Computed values

## NiRuMo6 in Pm-3, uniaxial ε_[001] = -4.5%, ε_⊥ = 0
PBEsol results
density of states within about 0.2 eV of the Fermi energy: 1.215 states/eV per atom
total energy per atom referenced to zero strain: 53.53 meV per atom
uniaxial stress (+ tensile, − compressive): -27.48 GPa